Crystal & Space group & Case & Theory & Remark & Result \\
\hline
Cs4H4TeS3 & Cm & - & HSE06 & without LO-TO splitting & highest phonon wavenumber at q = 0 (without LO–TO splitting) 4271 cm⁻¹ \\
ordered Cd$_{0.6}$Zn$_{0.4}$Te & R3m & - & OFR2 & doubtful: it includes the strain energy of another functional's geometry & ΔE$_f$ -0.5 eV per atom \\
V$_2$H & C2/m & - & N12 & - & average DOS within approximately ±0.2 eV of the Fermi level 0.746 states/eV per atom; mean magnitude of the group velocity on the Fermi surface 3.312 10⁵ m/s \\
YPd$_2$AlGa$_2$ & P-3m1 & - & PET-OMat-S (machine-learned potential) & - & compression modulus 93 GPa \\
InAl$_2$BSb$_4$ & P3m1 & - & PBEsol & - & elastic stiffness constant C$_{33}$ 129.4 GPa; elastic stiffness constant C$_{44}$ 22.71 GPa; ν$_H$ 0.291; H$_V$ (empirical estimate) 4.044 GPa; speed of sound (longitudinal, polycrystalline) 4.253 km s⁻¹; polycrystalline shear wave velocity 2.308 km s⁻¹ \\
NbO-type WN & - & - & HSE06 & - & theoretical electronic band gap 0.0 eV \\
FeGe2 & I4/mcm & at 6 GPa & PBEsol & - & mean atomic volume 13 Å³/atom \\
Ni$_2$AuSn & Fm-3m & - & PBEsol & - & lowest zone-center optical phonon frequency (negative if imaginary) 135.3 cm⁻¹ \\
YAuTe$_2$ & R-3m & - & PBEsol & doubtful & direction-averaged optical dielectric constant 8.508; directionally averaged long-wavelength refractive index 2.917 \\
Cu$_2$Bi$_2$O$_2$SSe & P4mm & -2.4% uniaxial strain parallel to [001] & rVV10 & - & mean atomic volume 17 Å³/atom \\
BaRh$_2$Si & R-3m & - & PBEsol & - & ⟨ρλ⟩ (orientational average) 17.88 10⁻¹⁶ Ω m²; ρ$_{0λ}$ within the basal plane 16.73 10⁻¹⁶ Ω m²; ρλ along the c-axis 20.76 10⁻¹⁶ Ω m²; ν$_H$ 0.345; speed of sound (longitudinal, polycrystalline) 3.740 km s⁻¹; polycrystalline shear wave velocity 1.818 km s⁻¹ \\
H$_2$InI$_2$Br$_3$ & P1 & - & r2SCAN+D3(BJ) & - & ω$_{max}$(Γ) of the simulation cell 2133 cm⁻¹; formation energy referenced to the P1 phases of H$_2$InI$_5$ and H$_2$InBr$_5$ 11.14 meV/atom \\